Compound	Space group	Case	Theory	Remark	Result
In-Ga-Zn oxide (amorphous, 2:1:3 metal atomic ratio)	-	Zn atom (bonded to 4 O at 1.94 to 2.02 Å), pristine structure from quench run 5	r²SCAN	such values missed their lab check; a learned potential made the glass	nuclear quadrupole coupling constant C_Q of ⁶⁷Zn -19.0 MHz; ηQ 0.54
4H-SiC	-	scandium substituting for silicon adjacent to scandium substituting for silicon, both defects at cubic (k) sites of the Si sublattice, net magnetic moment 1 μB when the charge is -1 and 0 μB when it is -2	r²SCAN	the pair isn't bound at some charges; such barriers missed their lab check, and real ones can be far lower	ΔEb for electron capture, q = -1 (classical, from potential energy curves along the configuration coordinate) 1.87 eV
Ta	P42/mnm, No. 136	substitutional palladium, energetically preferred site among the inequivalent ones	r²SCAN	not checked against measurements	Pd defect formation energy (reference: elemental bulk Pd) -0.82 eV
TaN	P-6m2, No. 187	iodine interstitial migration, resting configuration: I substituting for N, displaced N atom pushed off its site, maximum-diffusivity direction within the (001) plane, P_HI = P_H2 = 1 bar, dilute solution assumed, no compound formed	PBEsol + harmonic transition-state theory on rescaled r²SCAN geometries and vibrations	not checked against measurements; the small cell strains the interstitial, raising its energy; the small cell strains the saddle, raising its energy; one saddle of the network is mostly a move of host atoms, with an assumed prefactor; a lower path may have been missed	log10 P (permeability in atoms/m/s, T = 100 °C) -265.5; log10 P (permeability in atoms/m/s, T = 400 °C) -139.8; log10 P (permeability in atoms/m/s, T = 800 °C) -81.5
ordered AlSb0.125As0.875	F-43m, No. 216	niobium substituting for aluminum, ordered alloy, 16e site, 4 As neighbours at a mean 2.48 Å	DD-RSH-CAM	-	no-phonon line energy for electron trapping by the defect in charge state +1 1.43 eV; E_rel (e⁻ capture at q = +1) 0.14 eV; average phonon energy for electron capture in charge state +1 37 meV; lower bound on the HR factor for electron capture at charge +1 3.9; classical electron capture barrier for charge state +1 2.89 eV; luminescence peak if a centre of charge +1 captures an electron radiatively 1.29 eV
amorphous indium gallium oxide with an atomic In:Ga ratio of 1:2	-	Ga atom (bonded to 4 O; 3.53 Å from the defect) at an O vacancy with one H 2.7 Å away (charge -1; as H on metal; the missing O was bonded to 1 In and 2 Ga; the metals nearest to the vacant site are Ga at 0.8 Å, In at 2.3 Å, Ga at 2.8 Å, Ga at 3.2 Å and Ga at 3.5 Å)	LAK on r²SCAN geometries	such values missed their lab check; a learned potential made the glass; metals trap two of the electrons, and in HSE06 such forms are almost never as stable as charge +1	C_Q(⁷¹Ga) 15.1 MHz
MgO(100) surface without adsorbates	-	one impact of a neutral 15 eV Ar atom, incident along the normal, aimed at a point 0.1 Å from the middle of the widest gap between the top atoms, on a line that passes 1.40 Å from O at the top and 1.45 Å from Mg at the top, slab at 0 K	r²SCAN molecular dynamics	the total energy wasn't well conserved; one trajectory, not a mean	kinetic energy of the retained atoms at the end of the 230 fs run 4.11 eV; potential energy change at the end of the simulation (230 fs) 4.17 eV; E_diss (damping into the surrounding solid, end of the 230 fs run) 2.21 eV
ScAl	Pm-3m, No. 221	hafnium substituting for scandium	r²SCAN	not checked against measurements	dissolution energy of Hf with elemental bulk Hf and Sc as reference states 0.50 eV
HF2⁻-mediated Zr–O bond scission in the ZrO2 model cluster Zr(OH)3-OZr(OH)3 in water	-	explicit solvation by 6 further H2O, 1 mol dm⁻³ etchant, mechanism in which the metal first coordinates the new ligand	LC-ωPBE-D3(BJ)/SMD//B3LYP-D4	this method missed its lab check; the metal has fewer neighbors than in many solids, so may react far more easily than its film; the metal may hold too few waters; ωB97M-V's barriers on metals are below measured ones; forms with a further bridge, which can be much lower, were left out	Δ‡G at 25 °C (greatest increase from the reactants or any preceding local minimum) 59.6 kJ/mol; base-10 logarithm of the per-bond Eyring rate in s⁻¹ at 25 °C and an etchant concentration of 1 mol L⁻¹ 2.3
Si0.5Ge0.5(100) with Si–OH and Ge–H on every dimer, alternating sides along the dimer row	-	surface O atom (bonded to H, and to Al of the adsorbate; accepting an H bond from O; 0.6 Å above the adsorbate-free surface's top heavy atom) beside reacted AlMe3 (split into C2H7AlO (with OH from the slab, with no bond to the surface) and CH3 (on Si)), adsorbate coverage of 0.82 per nm²	r²SCAN ΔSCF on r²SCAN+rVV10 geometries	its lab check passed, but had no case like this; one random arrangement of the alloy; other products may be lower	O 1s binding energy (referenced to the vacuum level of the adsorbate-free surface, calibrated to one measured line) 536.30 eV
subsurface B_i in Rh(110)	-	1.6 B atoms/nm², lowest-energy site 2.15–4.3 Å below the surface	rev-vdW-DF2	-	largest host-lattice atomic displacement u_max 0.18 Å; host-lattice strain energy 0.87 eV
(10-10) LaCl3 surface	-	reaction La* + Cl* + NH3(g) → La(NH2)* + HCl(g) at a top La atom (originally bonded to 8 Cl), cell area 1.96 nm²	ωB97M-V//r²SCAN+rVV10	not checked against measurements	reaction energy of the ligand's uptake 1.24 eV
an O vacancy near the interface of amorphous HfO2 on amorphous SiO2 (model 2)	-	5.3 Å into the amorphous SiO2 from interface 1, total charge 0, reaction: Si-Si + HF → Si-F + H-Si	r²SCAN	one path at one site in one model; not checked against measurements	ΔE‡ (forward) 1.21 eV; ETS − EFS 3.35 eV; reaction energy ΔEr (EFS − EIS) -2.15 eV
bare Au(111)	-	ordered monolayer of the amine C18H39N (R-NH2 → RNH2*, R = octadecyl), 5.49 molecules per nm², 2 per cell	rev-vdW-DF2	not checked against measurements; without the herringbone reconstruction	work function of the unfunctionalized surface 5.47 eV
fluorinated m-HfO2(001) with 7.6 bridging F/nm²	-	Mo atom (bonded to 6 C) of intact adsorbed Mo(CO)6, adsorbate coverage of 0.95 per nm²	HSE06 ΔSCF on r²SCAN+rVV10 geometries	its lab check passed, but had no case like this; one of several forms of this termination; the surface is metastable, as it has a lower form; its calibration, in a metal, may not carry over; less sure for a transition metal in a compound	Mo 3d5/2 binding energy (referenced to the vacuum level of the adsorbate-free surface, calibrated to one measured line) 235.00 eV
reduction half-reaction of [AsO2(HPO4)(OH)]²⁻ in aqueous solution, [AsO2(HPO4)(OH)]²⁻ + 2 H⁺ + 2 e⁻ → [As(PO4)(OH)2]²⁻ + H2O	-	ligand, in any protonation state: phosphate	r²SCAN-D4/SMD//B3LYP-D4 with 12 explicit outer waters	the method's mean absolute error on like measurements is 0.30 V	standard reduction potential on the SHE scale 0.32 V
NiSi2	Fm-3m, No. 225	potassium substituting for silicon	RPBE on r²SCAN geometries	not checked against measurements	dissolution energy of K with elemental bulk K and Si as reference states 4.40 eV
rutile SnO2	P42/mnm	Co on Sn's site, charge -1, spin 2, about D2h symmetry, nucleus: O with 1 Co at 2.01 Å and 2 Sn at 2.05 Å, 2.01 Å from the atom with the most spin, mean of 2 alike	PBEsol on HSE06 geometries	-	¹⁷O isotropic hyperfine coupling constant -19.6 MHz; electron–nuclear dipolar coupling constant T for ¹⁷O (A∥ = A_iso + 2T) -2.32 MHz; CQ(¹⁷O) 5.84 MHz; net unpaired spin inside the atomic Voronoi polyhedron 0.143 electrons
clean Ge(111)-2×2 with adatoms	-	reaction GeH3SiH3(g) → GeH2SiH3* + H* (dissociative adsorption; GeH2SiH3 goes to the Ge rest atom and H to the Ge adatom) at an adatom and the nearest rest atom (bare Ge and bare Ge), 1.66 nm² cell	r²SCAN+rVV10	this method missed its lab check on barriers; a lower path may exist	forward reaction barrier from the adsorbed state 0.68 eV; transition-state energy relative to the separated reactants 0.31 eV; energy barrier of the reverse step 1.54 eV; max(Ej − Ei) over all states i and later states j of the reaction path 0.68 eV
In-Ga-Zn oxide (amorphous, 1:3:6 metal atomic ratio)	-	Ga atom (bonded to 5 O; 3.97 Å from the defect) at an O vacancy holding one H (charge -1; as H on metal; the missing O was bonded to 2 Ga and 1 Zn; nearest metals Ga at 1.7 Å, Zn at 1.9 Å, Ga at 2.5 Å, Zn at 3.2 Å and Ga at 3.3 Å)	r²SCAN	such values missed their lab check; a learned potential made the glass; it may ionize in a larger cell; metals trap two of the electrons, and in HSE06 such forms are almost never as stable as charge +1	C_Q(⁷¹Ga) -19.6 MHz; ηQ 0.58
HfZrO4	Pc	N on O's site next to Y on Zr's site, polar orthorhombic phase, Hf and Zr in alternate (001) planes, charge +3, at a 3-fold site of O, C1 symmetry, local vibrational mode: the 2nd highest of 2, mainly a stretch of O-N	r²SCAN	its lab check passed, but had no case like this	wave number within the harmonic approximation 978 1/cm; ν̃_harm (¹⁴N → ¹⁵N at the defect's N) 958 1/cm; harmonic frequency ω with an O atom 1.36 Å away from the defect's N labeled as ¹⁸O instead of ¹⁶O 962 1/cm
gaseous Sn(vinyl)4	-	name: tetravinyltin	binary-encounter-Bethe (BEB) theory on G0W0 levels//ωB97X-D3(BJ)	not checked against measurements	electron energy at the ionization cross section maximum 68 eV
reaction Mo((CH3)3CN)2(N(CH3)2)* → Mo((CH3)3CN)(N(CH3)2)* + (CH3)3CN* on Si-terminated Mo5Si3(110)	-	-	rev-vdW-DF2	this method missed its lab check	Ea from the adsorbed reactant 0.16 eV
a C vacancy near the interface of SiO2 on 4H-SiC(1-100)	-	5.6 Å into the 4H-SiC from interface 2, at a site bonded to 4 Si	HISS	one site in one model; shallow levels aren't counted	equilibrium charge state for EF = E_VBM of 4H-SiC 2 e; stable charge state at the CBM of 4H-SiC -2 e
Os	P63/mmc	in tension along [2-1-10], other stresses relaxed	r²SCAN	not checked against measurements	engineering tensile strain at peak stress 12.5 %
V_O + 2 H near the a-HfO2/a-Al2O3 interface	-	0.1 Å deep in a-Al2O3, measured from interface 1	HSE06	one site in one model; a nearby site is lower; a lower state of another sort isn't counted; this method missed its lab check	ε(+2/0) − E_VBM, a-HfO2 3.57 eV
c-BN	-	boron vacancy adjacent to sulfur substituting for nitrogen, charge -1, spin 1/2, about C3v symmetry, nucleus: S with 3 B at 1.84 Å, part of the defect and with the most spin	PBEsol on HSE06 geometries	-	quadrupole coupling constant (QCC) eQV_zz/h for sulfur-33 -5.72 MHz; net unpaired spin inside the atomic Voronoi polyhedron 0.290 electrons
reaction HI* + O* → OH* + I* on Al/Cu-terminated η2-CuAl(001) (axes b < c < a)	-	-	optB88-vdW//rev-vdW-DF2	not checked against measurements	reaction energy with each species adsorbed separately -1.64 eV
elementary step SiCl4* → SiCl3* + Cl* on the Pt-precovered (17.7 per nm²) Si-terminated PtSi(011) surface, axes b < a < c	-	A = 1.58 nm²	r²SCAN+rVV10//rev-vdW-DF2	the same calculation in rev-vdW-DF2 missed its lab check on clean surfaces' barriers; the saddle is mainly another motion than the bond's breaking	Ea from the adsorbed reactant 0.25 eV; transition-state energy relative to the gas-phase reactant -0.58 eV
β-Si3N4(0001) with 6.0 NH2 and 6.0 NH per nm²	-	reaction N-Ta(NH2)(NMe2)3* + NH3 → N-Ta(NH2)2(NMe2)2* + HNMe2 (co-reactant's ligand exchange; following N-H* + Ta(NMe2)5 → N-Ta(NMe2)4* + HNMe2 and then N-Ta(NMe2)4* + NH3 → N-Ta(NH2)(NMe2)3* + HNMe2; the grafted Ta is bonded to one NH of the surface), 1.50 nm² cell	r²SCAN+rVV10	-	highest occupied orbital energy E_HOMO of the reacted slab (vacuum level at zero, any gaseous product desorbed) -4.47 eV; slab ε_LUMO referenced to the vacuum level (after the step, any evolved gas removed) -1.02 eV; outward dipole of the supercell after the reaction and removal of any gaseous by-product, minus that of the pre-reaction surface -0.12 e Å
P42/nmc tetragonal Hf0.5Zr0.5O2:(Sc,F), Sc on 3.12% of cation sites, F on 1.56% of anion sites	-	zero pressure, one Zr16Hf15ScO63F SQS	GGA-PBEsol	not checked against measurements	mean high-frequency relative permittivity 5.34
CoSi2	Fm-3m	Sc on Si's site	r²SCAN	-	Sc Bader charge 1.46 e; local magnetic moment on Sc 0 μ_B; Ω_rel 10.1 Å³; minimum Sc-Co distance 2.41 Å; minimum Sc-Si distance 2.73 Å